Relaxed structures from a DFT study of these cases:
- B on Si's site with added H near the interface of SiO2 on Si(001) (model 2)
- B on Si's site near the interface of SiO2 on Si(001) (model 2)

They can include metastable forms and reference structures, such as a clean host or a free molecule. Learned potentials proposed many of the starting structures, and made any amorphous part.

A periodic cell (BH6O84Si166, charge -1), relaxed in HSE06:
257
Lattice="12.1738 0 0 0 12.1738 0 0.0833 -0.0539 29.9199" pbc="T T T"
H 12.089 8.159 0.084
Si 9.045 6.937 0.248
Si 7.028 10.738 0.577
Si 4.103 5.249 0.703
O 7.832 7.918 0.708
Si 0.93 0.403 0.859
O 8.596 5.561 0.964
Si 10.048 3.005 1.131
O 3.887 6.798 1.104
Si 11.143 7.746 1.134
H 3.521 1.223 1.173
O 2.039 11.423 1.191
Si 4.909 1.746 1.268
Si 0.008 4.095 1.258
Si 10.906 11.637 1.306
O 2.982 9.097 1.922
Si 7.314 8.835 1.986
Si 6.143 0.037 2.257
Si 1.128 2.335 2.326
Si 8.731 4.587 2.276
Si 4.737 3.753 2.4
Si 9.913 1.146 2.521
Si 12.047 6.065 2.502
Si 3.541 7.651 2.454
Si 10.994 9.649 2.51
Si 2.509 10.557 2.497
Si 5.585 8.003 3.547
Si 6.734 4.268 3.571
Si 7.919 0.66 3.678
Si 2.954 3.003 3.708
Si 1.794 6.672 3.736
Si 9.035 9.179 3.663
Si 4.347 11.483 3.662
Si 11.644 1.812 3.904
Si 10.27 5.455 3.858
Si 0.637 10.223 3.873
Si 6.126 6.123 4.926
Si 3.674 1.162 5.006
Si 7.287 2.478 5.034
Si 8.49 10.99 5.049
Si 2.389 4.835 5.084
Si 9.652 7.342 5.091
Si 4.928 9.698 5.067
Si 10.971 3.652 5.187
Si 1.222 8.424 5.202
Si 0.056 12.118 5.169
Si 4.291 5.478 6.34
Si 5.458 1.847 6.4
Si 9.107 3.029 6.446
Si 7.856 6.698 6.428
Si 6.701 10.36 6.433
Si 10.338 11.533 6.426
Si 1.901 0.585 6.465
Si 0.613 4.264 6.517
Si 11.525 7.862 6.485
Si 3.094 9.062 6.457
Si 6.087 0.016 7.755
Si 9.744 1.189 7.776
Si 1.289 2.432 7.833
Si 4.827 3.67 7.78
Si 8.5 4.868 7.782
Si 3.642 7.228 7.809
Si 7.274 8.527 7.785
Si 10.945 9.718 7.797
Si 2.482 10.916 7.788
Si 0.021 6.072 7.883
Si 7.921 0.586 9.114
Si 11.598 1.771 9.118
Si 6.676 4.258 9.127
Si 5.453 7.915 9.135
Si 9.11 9.108 9.13
Si 0.637 10.288 9.125
Si 4.275 11.608 9.132
Si 10.331 5.441 9.156
Si 2.995 3.246 9.269
Si 1.904 6.493 9.28
B 2.445 4.867 10.447
Si 3.651 1.277 10.47
Si 7.305 2.401 10.46
Si 11.027 3.61 10.47
Si 6.022 6.079 10.484
Si 9.713 7.295 10.486
Si 1.244 8.454 10.484
Si 4.851 9.769 10.48
Si 8.528 10.942 10.483
Si 0.041 12.113 10.5
Si 0.819 4.314 11.612
Si 4.062 5.41 11.639
Si 5.486 1.797 11.848
Si 9.16 2.968 11.783
Si 7.872 6.711 11.826
Si 11.547 7.922 11.836
Si 6.688 10.366 11.821
Si 1.874 0.573 11.86
Si 3.03 9.171 11.851
Si 10.373 11.498 11.851
Si 12.167 6.024 13.042
Si 1.258 2.49 13.056
Si 4.865 3.691 13.087
Si 8.504 4.816 13.057
Si 3.677 7.278 13.056
Si 9.719 1.137 13.18
Si 7.345 8.592 13.185
Si 6.032 12.127 13.236
Si 10.985 9.713 13.294
Si 2.432 10.94 13.319
Si 1.799 6.74 14.326
Si 11.616 1.821 14.383
Si 3.084 3.03 14.441
Si 10.302 5.415 14.39
Si 5.5 7.928 14.443
Si 6.717 4.261 14.453
Si 7.874 0.513 14.56
Si 9.133 9.161 14.662
Si 0.603 10.348 14.734
Si 4.266 11.492 14.719
Si 2.546 4.977 15.628
Si 10.969 3.6 15.731
Si 6.366 6.192 15.745
Si 7.384 2.443 15.795
Si 9.417 7.1 15.796
Si 3.662 1.285 15.913
Si 1.158 8.341 15.928
Si 12.16 0.167 15.954
Si 4.852 9.542 16.059
Si 8.489 10.979 16.115
O 7.886 6.633 16.358
Si 0.615 4.484 16.888
Si 4.234 6.025 16.957
Si 5.557 1.984 17.146
Si 9.337 2.606 17.129
Si 11.485 7.276 17.072
Si 10.108 0.283 17.184
Si 3.208 8.2 17.24
Si 1.791 0.93 17.299
O 12.123 5.846 17.541
Si 6.737 9.953 17.494
O 5.318 3.328 18.031
O 6.001 0.842 18.208
H 2.152 11.983 18.202
Si 1.466 3.022 18.46
O 11.324 8.047 18.488
O 9.112 3.357 18.603
Si 4.278 4.408 18.635
O 2.997 8.482 18.856
O 2.899 3.622 18.978
Si 6.015 11.606 18.974
O 9.96 10.166 19.117
Si 7.279 8.412 19.319
Si 10.512 11.667 19.343
O 8.833 7.879 19.412
O 6.269 7.133 19.483
Si 10.258 8.644 19.51
O 4.541 11.375 19.617
O 0.504 2.977 19.769
O 12.074 11.71 19.827
O 4.884 4.941 20.039
Si 8.907 3.204 20.203
O 7.074 11.699 20.203
O 7.903 1.978 20.493
Si 2.943 8.306 20.462
H 7.047 9.233 20.529
O 9.655 0.067 20.595
Si 5.389 6.357 20.616
O 2.336 0.019 20.796
O 10.329 2.892 20.896
O 1.451 7.886 20.929
O 10.992 8.656 20.941
Si 8.131 0.456 20.978
O 8.255 4.486 20.959
O 4.081 7.257 20.97
Si 3.656 11.257 20.954
Si 0.755 12.123 21.148
Si 11.909 2.779 21.159
O 3.235 9.721 21.166
O 0.19 1.34 21.732
Si 12.205 7.912 21.704
O 11.71 6.385 21.828
O 6.313 5.974 21.903
O 4.539 11.679 22.233
O 0.102 3.864 22.282
Si 7.347 4.776 22.282
O 0.62 11.013 22.287
H 7.953 0.308 22.425
O 6.595 3.407 22.739
Si 11.995 5.288 22.961
O 0.127 8.652 23.152
O 8.247 5.21 23.565
Si 12.221 10.221 23.55
O 4.99 1.549 23.724
O 1.134 5.77 23.745
Si 4.608 -0.011 23.764
O 10.709 10.74 23.813
O 10.8 5.295 24.031
Si 6.111 2.638 24.079
O 3.163 11.92 24.447
Si 9.406 4.793 24.623
O 5.721 11.377 24.616
O 7.323 1.872 24.846
O 9.536 3.183 24.765
O 8.207 10.621 24.802
O 0.977 10.503 24.851
O 5.447 3.734 25.049
O 3.218 5.234 25.045
O 5.6 6.343 24.973
O 6.322 8.866 24.983
Si 9.723 11.094 25.044
O 9.645 0.537 25.231
Si 1.633 5.403 25.219
Si 6.723 10.38 25.369
Si 8.824 1.916 25.464
Si 4.729 5.087 25.504
Si 2.382 10.987 25.5
O 0.966 3.979 25.651
Si 6.028 7.588 25.906
O 3.295 9.717 25.907
O 9.163 5.473 26.077
O 1.252 6.622 26.218
O 10.308 10.194 26.249
O 2.902 2.458 26.582
Si 1.371 2.914 26.81
O 7.344 7.233 26.769
O 0.442 1.565 26.871
O 4.821 7.895 26.932
O 2.126 11.765 26.887
O 8.768 2.206 27.048
O 6.651 10.543 26.995
O 4.734 5.129 27.118
H 3.611 2.625 27.208
Si 8.254 6.015 27.305
Si 3.713 8.995 27.302
O 12.004 8.507 27.52
Si 1.073 7.431 27.611
Si 11.118 9.88 27.6
Si 0.895 0.23 27.706
O 7.291 4.793 27.781
O 2.407 8.297 27.942
O 12.002 11.208 27.878
O 5.411 2.899 28.118
O 1.155 3.699 28.186
Si 5.757 4.488 28.174
O 5.484 0.277 28.308
O 4.417 10.033 28.338
Si 5.828 10.855 28.388
O 9.286 0.154 28.546
Si 8.866 1.715 28.57
O 9.123 6.575 28.555
O 0.904 6.281 28.752
O 9.997 9.794 28.785
Si 5.845 1.656 29.082
O 1.273 0.72 29.202
O 7.439 1.805 29.312
Si 1.296 4.797 29.341
O 9.849 2.654 29.439
O 5.465 5.119 29.619
Si 9.391 11.092 29.628
O 2.858 4.747 29.808

A periodic cell (BH7O84Si166, charge -2), relaxed in r2SCAN:
258
Lattice="12.1738 0 0 0 12.1738 0 0.0833 -0.0539 29.9199" pbc="T T T"
H 12.096 8.17 0.061
Si 9.066 6.939 0.229
Si 7.031 10.744 0.567
Si 4.104 5.24 0.693
O 7.849 7.922 0.682
Si 0.936 0.406 0.845
O 8.596 5.551 0.914
H 3.526 1.229 1.111
Si 10.062 3.005 1.114
O 3.852 6.792 1.074
Si 11.16 7.746 1.118
Si 4.912 1.751 1.244
Si 0.026 4.093 1.249
O 2.043 11.416 1.16
Si 10.909 11.636 1.279
O 2.983 9.096 1.893
Si 7.32 8.834 1.968
Si 6.137 0.041 2.246
Si 8.731 4.59 2.245
Si 1.136 2.33 2.326
Si 4.737 3.75 2.393
Si 3.537 7.648 2.438
Si 9.918 1.143 2.499
Si 12.061 6.066 2.491
Si 10.996 9.65 2.49
Si 2.509 10.557 2.48
Si 5.589 7.999 3.522
Si 6.741 4.273 3.554
Si 7.925 0.66 3.661
Si 2.957 3.004 3.711
Si 1.804 6.668 3.735
Si 9.037 9.18 3.651
Si 4.341 11.484 3.656
Si 10.265 5.458 3.833
Si 11.639 1.814 3.898
Si 0.638 10.218 3.859
Si 6.128 6.129 4.909
Si 3.671 1.16 5.013
Si 7.292 2.475 5.019
Si 8.487 10.989 5.041
Si 2.396 4.833 5.091
Si 9.658 7.342 5.082
Si 4.928 9.692 5.055
Si 10.973 3.666 5.176
Si 1.227 8.424 5.202
Si 0.052 12.11 5.157
Si 4.305 5.477 6.338
Si 5.476 1.832 6.394
Si 9.11 3.033 6.436
Si 7.86 6.696 6.418
Si 6.699 10.354 6.431
Si 10.335 11.535 6.425
Si 1.891 0.56 6.465
Si 0.621 4.263 6.521
Si 11.526 7.863 6.487
Si 3.101 9.058 6.465
Si 6.075 0.002 7.765
Si 9.732 1.19 7.778
Si 1.243 2.396 7.809
Si 4.881 3.669 7.753
Si 8.509 4.87 7.782
Si 3.652 7.221 7.814
Si 7.279 8.521 7.785
Si 10.948 9.723 7.799
Si 2.491 10.91 7.802
Si 0.024 6.072 7.883
H 2.483 4.694 7.962
Si 7.911 0.585 9.119
Si 11.582 1.759 9.129
Si 2.907 3.5 9.068
Si 6.696 4.25 9.132
Si 5.457 7.919 9.141
Si 9.112 9.11 9.134
Si 0.635 10.298 9.137
Si 10.334 5.451 9.157
Si 4.262 11.634 9.165
Si 1.913 6.484 9.274
Si 3.613 1.372 10.406
Si 7.299 2.396 10.478
Si 11.027 3.615 10.476
B 2.433 4.912 10.521
Si 6.021 6.075 10.488
Si 9.713 7.298 10.497
Si 1.242 8.458 10.483
Si 4.849 9.775 10.485
Si 8.527 10.943 10.493
Si 0.044 12.119 10.52
Si 0.816 4.316 11.643
Si 4.064 5.415 11.672
Si 1.905 0.585 11.847
Si 5.449 1.792 11.833
Si 9.16 2.97 11.796
Si 7.868 6.711 11.834
Si 11.55 7.927 11.847
Si 6.684 10.369 11.835
Si 3.025 9.177 11.86
Si 10.373 11.498 11.867
Si 1.262 2.478 13.07
Si 4.868 3.683 13.102
Si 8.502 4.82 13.076
Si 12.159 6.029 13.065
Si 3.679 7.289 13.077
Si 9.722 1.139 13.198
Si 7.342 8.592 13.203
Si 6.029 12.144 13.24
Si 10.981 9.709 13.312
Si 2.428 10.952 13.325
Si 1.798 6.74 14.347
Si 11.621 1.819 14.404
Si 10.294 5.427 14.418
Si 3.084 3.032 14.462
Si 6.713 4.264 14.475
Si 5.499 7.932 14.468
Si 7.868 0.52 14.576
Si 9.134 9.156 14.685
Si 0.603 10.347 14.747
Si 4.266 11.498 14.727
Si 10.969 3.604 15.748
Si 2.539 4.974 15.657
Si 7.384 2.451 15.82
Si 6.358 6.191 15.777
Si 9.411 7.101 15.838
Si 3.667 1.284 15.935
Si 12.156 0.16 15.978
Si 1.155 8.343 15.951
Si 4.85 9.551 16.078
Si 8.49 10.982 16.132
O 7.875 6.636 16.407
Si 0.609 4.484 16.92
Si 4.223 6.022 16.996
Si 11.487 7.279 17.108
Si 10.105 0.285 17.214
Si 5.56 1.983 17.174
Si 9.342 2.612 17.151
Si 1.796 0.913 17.319
Si 3.206 8.21 17.263
Si 6.741 9.946 17.511
O 12.126 5.848 17.595
O 5.309 3.314 18.085
O 6.025 0.842 18.235
H 2.154 11.964 18.224
Si 1.455 3.001 18.479
O 11.335 8.067 18.523
O 9.128 3.373 18.629
Si 4.26 4.399 18.671
O 3.003 8.519 18.881
O 2.879 3.612 19.027
Si 6.024 11.597 18.989
O 9.916 10.168 19.165
Si 7.275 8.397 19.328
O 8.832 7.856 19.429
Si 10.496 11.666 19.369
O 6.265 7.112 19.491
Si 10.246 8.645 19.536
O 4.537 11.373 19.619
O 0.474 2.929 19.78
O 12.064 11.678 19.852
O 4.866 4.931 20.082
Si 8.899 3.21 20.222
O 7.068 11.693 20.239
O 7.888 1.984 20.498
Si 2.943 8.325 20.483
H 7.041 9.203 20.55
O 9.654 0.08 20.634
Si 5.379 6.356 20.634
O 2.332 0.033 20.808
O 1.447 7.902 20.942
Si 8.122 0.466 21.001
O 10.308 2.895 20.951
O 8.241 4.5 20.966
O 4.078 7.269 20.99
O 10.975 8.661 20.975
Si 3.657 11.27 20.961
Si 11.894 2.753 21.183
O 3.236 9.736 21.204
Si 0.752 12.105 21.165
Si 12.199 7.907 21.715
O 0.163 1.31 21.765
O 11.716 6.37 21.811
O 6.302 5.987 21.929
O 4.553 11.712 22.228
O 0.124 3.845 22.291
Si 7.34 4.786 22.294
O 0.653 10.979 22.298
H 7.94 0.34 22.451
O 6.596 3.409 22.753
Si 12.011 5.278 22.951
O 0.121 8.626 23.178
O 8.249 5.225 23.573
Si 12.225 10.203 23.56
O 1.15 5.776 23.729
Si 4.6 0.004 23.767
O 4.972 1.569 23.75
O 10.713 10.742 23.794
O 10.814 5.291 24.022
Si 6.118 2.637 24.096
O 3.146 11.917 24.429
Si 9.418 4.788 24.613
O 5.712 11.392 24.623
O 9.54 3.173 24.73
O 7.329 1.846 24.843
O 8.207 10.636 24.777
O 0.968 10.489 24.873
O 3.239 5.219 25.024
O 5.612 6.347 24.969
O 6.322 8.875 24.961
Si 9.728 11.091 25.031
O 5.486 3.738 25.084
O 9.666 0.535 25.233
Si 1.653 5.398 25.202
Si 6.727 10.389 25.358
Si 8.835 1.912 25.453
Si 4.745 5.092 25.512
Si 2.387 10.977 25.497
O 0.982 3.969 25.619
Si 6.046 7.599 25.895
O 3.315 9.708 25.884
O 9.189 5.459 26.073
O 1.279 6.616 26.207
O 10.309 10.174 26.226
O 2.922 2.467 26.581
O 7.377 7.248 26.739
O 0.46 1.553 26.832
Si 1.382 2.911 26.791
O 4.849 7.905 26.936
O 2.151 11.752 26.892
O 8.783 2.228 27.032
O 6.671 10.537 26.986
O 4.731 5.151 27.127
H 3.626 2.642 27.217
Si 8.275 6.022 27.29
Si 3.73 9.003 27.294
O 12.015 8.498 27.498
Si 1.09 7.428 27.603
Si 11.123 9.871 27.582
Si 0.906 0.226 27.691
O 7.3 4.809 27.766
O 12.007 11.204 27.849
O 2.421 8.304 27.931
O 5.428 2.912 28.099
O 1.133 3.699 28.159
Si 5.767 4.504 28.174
O 5.515 0.294 28.273
O 4.42 10.059 28.319
Si 5.844 10.866 28.379
O 9.284 0.15 28.506
O 9.152 6.59 28.529
Si 8.884 1.72 28.553
O 0.926 6.276 28.743
O 9.996 9.787 28.762
Si 5.865 1.67 29.069
O 1.277 0.731 29.183
O 7.461 1.829 29.301
Si 1.31 4.784 29.329
O 9.885 2.649 29.411
O 5.488 5.131 29.624
Si 9.392 11.093 29.605
O 2.889 4.715 29.751

A periodic cell (BH7O84Si166, charge -2), relaxed in r2SCAN:
258
Lattice="12.1738 0 0 0 12.1738 0 0.0833 -0.0539 29.9199" pbc="T T T"
H 12.094 8.178 0.06
Si 9.061 6.946 0.232
Si 7.032 10.747 0.568
Si 4.104 5.239 0.689
O 7.837 7.923 0.677
Si 0.928 0.403 0.841
O 8.601 5.56 0.927
H 3.527 1.22 1.095
Si 10.074 3.005 1.107
O 3.849 6.79 1.068
Si 11.154 7.757 1.117
Si 4.909 1.748 1.238
Si 0.032 4.096 1.245
O 2.036 11.415 1.164
Si 10.903 11.637 1.284
O 2.979 9.096 1.883
Si 7.314 8.835 1.967
Si 6.134 0.042 2.247
Si 8.741 4.579 2.241
Si 1.135 2.322 2.313
Si 4.734 3.747 2.388
Si 3.534 7.649 2.43
Si 9.916 1.151 2.502
Si 12.055 6.072 2.482
Si 10.998 9.655 2.499
Si 2.51 10.555 2.481
Si 6.751 4.259 3.536
Si 5.582 8.01 3.517
Si 9.036 9.179 3.649
Si 7.919 0.669 3.663
Si 2.953 2.982 3.696
Si 1.791 6.684 3.724
Si 4.344 11.47 3.66
Si 10.271 5.455 3.837
Si 11.648 1.806 3.896
Si 0.649 10.21 3.873
Si 6.138 6.122 4.867
Si 3.682 1.154 5.01
Si 7.277 2.478 5.027
Si 2.383 4.827 5.037
Si 8.487 10.993 5.035
Si 9.654 7.339 5.084
Si 4.902 9.678 5.072
Si 10.975 3.655 5.178
Si 1.255 8.427 5.221
Si 0.066 12.113 5.165
Si 4.304 5.46 6.234
Si 5.446 1.874 6.419
Si 9.105 3.033 6.434
Si 7.845 6.699 6.413
Si 6.693 10.362 6.415
Si 10.338 11.535 6.419
Si 1.908 0.576 6.473
Si 0.621 4.271 6.509
Si 11.533 7.864 6.476
Si 3.134 8.964 6.532
Si 6.084 0.021 7.743
Si 9.74 1.192 7.771
Si 1.289 2.435 7.832
Si 4.806 3.747 7.792
Si 8.494 4.868 7.777
Si 7.285 8.543 7.776
Si 10.954 9.721 7.794
Si 2.499 10.887 7.771
Si 12.19 6.079 7.886
Si 3.748 7.009 7.941
H 4.31 5.648 8.77
Si 7.915 0.587 9.112
Si 11.593 1.781 9.118
Si 6.674 4.268 9.128
Si 9.119 9.112 9.127
Si 0.647 10.298 9.121
Si 4.269 11.625 9.127
Si 10.323 5.446 9.152
Si 5.49 7.973 9.165
Si 2.981 3.271 9.276
Si 1.875 6.491 9.311
Si 3.641 1.293 10.463
Si 7.302 2.407 10.459
Si 11.008 3.614 10.478
B 2.399 4.863 10.486
Si 6.009 6.093 10.471
Si 9.706 7.297 10.494
Si 1.229 8.464 10.49
Si 4.861 9.81 10.495
Si 8.526 10.944 10.486
Si 0.039 12.12 10.501
Si 0.788 4.308 11.646
Si 4.048 5.419 11.635
Si 5.477 1.81 11.85
Si 9.147 2.976 11.798
Si 7.859 6.712 11.834
Si 11.538 7.931 11.848
Si 6.693 10.382 11.846
Si 1.871 0.581 11.866
Si 3.03 9.178 11.853
Si 10.37 11.506 11.859
Si 1.247 2.485 13.083
Si 4.857 3.706 13.096
Si 8.501 4.83 13.078
Si 12.153 6.035 13.067
Si 3.672 7.282 13.066
Si 9.715 1.144 13.195
Si 7.345 8.595 13.202
Si 10.974 9.718 13.31
Si 2.428 10.944 13.327
Si 6.033 12.147 13.252
Si 1.795 6.744 14.345
Si 11.609 1.821 14.413
Si 10.292 5.429 14.423
Si 3.08 3.037 14.46
Si 6.709 4.274 14.471
Si 5.495 7.931 14.458
Si 7.869 0.532 14.584
Si 9.129 9.166 14.687
Si 0.597 10.353 14.748
Si 4.263 11.501 14.729
Si 2.536 4.98 15.656
Si 7.381 2.463 15.822
Si 10.966 3.61 15.755
Si 6.355 6.198 15.776
Si 9.409 7.109 15.837
Si 3.662 1.289 15.934
Si 1.152 8.348 15.949
Si 12.15 0.163 15.983
Si 4.846 9.55 16.073
Si 8.485 10.989 16.136
O 7.872 6.643 16.405
Si 0.608 4.489 16.923
Si 4.22 6.026 16.997
Si 11.484 7.285 17.107
Si 10.098 0.291 17.22
Si 5.556 1.988 17.172
Si 9.337 2.62 17.157
Si 1.792 0.92 17.32
Si 3.203 8.213 17.262
Si 6.735 9.947 17.509
O 12.126 5.855 17.593
O 5.303 3.317 18.085
O 6.021 0.844 18.23
H 2.152 11.97 18.224
Si 1.452 3.007 18.483
O 11.333 8.072 18.523
O 9.126 3.381 18.634
Si 4.257 4.403 18.673
O 3.002 8.524 18.881
O 2.876 3.616 19.031
Si 6.019 11.6 18.986
O 9.913 10.171 19.166
Si 7.273 8.399 19.327
O 8.829 7.859 19.427
Si 10.491 11.67 19.374
O 6.263 7.115 19.491
Si 10.243 8.649 19.537
O 4.532 11.377 19.616
O 0.469 2.931 19.782
O 12.059 11.684 19.854
O 4.866 4.934 20.082
Si 8.897 3.214 20.228
O 7.065 11.697 20.233
O 7.884 1.987 20.498
Si 2.941 8.329 20.483
H 7.04 9.208 20.548
O 9.648 0.081 20.639
Si 5.377 6.359 20.635
O 2.329 0.035 20.807
O 1.444 7.907 20.94
Si 8.115 0.469 21.001
O 10.305 2.894 20.955
O 8.24 4.503 20.971
O 4.074 7.271 20.989
O 10.972 8.663 20.975
Si 3.655 11.273 20.961
Si 11.891 2.754 21.186
O 3.236 9.739 21.204
Si 0.749 12.107 21.166
Si 12.197 7.909 21.714
O 0.162 1.312 21.768
O 11.715 6.371 21.809
O 6.3 5.99 21.93
O 4.554 11.716 22.225
O 0.123 3.848 22.292
Si 7.337 4.789 22.299
O 0.651 10.979 22.297
H 7.927 0.341 22.45
O 6.592 3.412 22.753
Si 12.009 5.282 22.951
O 0.119 8.627 23.178
O 8.245 5.227 23.577
Si 12.224 10.203 23.56
O 1.149 5.781 23.727
Si 4.6 0.005 23.765
O 4.971 1.57 23.751
O 10.712 10.742 23.794
O 10.811 5.295 24.02
Si 6.117 2.639 24.097
O 3.144 11.917 24.424
Si 9.417 4.79 24.616
O 5.71 11.391 24.621
O 9.541 3.175 24.729
O 7.33 1.848 24.84
O 8.205 10.637 24.772
O 0.968 10.49 24.872
O 3.239 5.223 25.02
O 5.614 6.347 24.97
O 6.322 8.875 24.958
Si 9.726 11.091 25.03
O 5.485 3.74 25.085
O 9.666 0.535 25.229
Si 1.653 5.401 25.2
Si 6.726 10.389 25.357
Si 8.835 1.913 25.451
Si 4.744 5.093 25.513
Si 2.388 10.978 25.495
O 0.982 3.97 25.613
Si 6.047 7.6 25.895
O 3.317 9.71 25.881
O 9.191 5.461 26.075
O 1.28 6.618 26.206
O 10.303 10.172 26.225
O 2.924 2.479 26.577
O 7.379 7.25 26.738
O 0.462 1.555 26.828
Si 1.381 2.914 26.787
O 4.849 7.907 26.934
O 2.152 11.756 26.888
O 8.784 2.227 27.03
O 6.673 10.535 26.984
O 4.729 5.153 27.127
H 3.623 2.635 27.224
Si 8.275 6.024 27.291
Si 3.731 9.005 27.292
O 12.014 8.499 27.494
Si 1.09 7.43 27.602
Si 11.121 9.871 27.58
Si 0.905 0.227 27.686
O 7.298 4.81 27.761
O 12.005 11.206 27.839
O 2.421 8.308 27.929
O 5.429 2.913 28.096
O 1.126 3.703 28.154
Si 5.766 4.504 28.172
O 5.523 0.296 28.266
O 4.422 10.062 28.316
Si 5.847 10.868 28.378
O 9.282 0.148 28.504
O 9.149 6.589 28.533
Si 8.887 1.719 28.551
O 0.929 6.28 28.743
O 9.998 9.789 28.764
Si 5.869 1.671 29.067
O 1.273 0.728 29.179
O 7.464 1.835 29.3
Si 1.312 4.786 29.324
O 9.895 2.643 29.405
O 5.491 5.131 29.623
Si 9.39 11.093 29.607
O 2.893 4.713 29.74
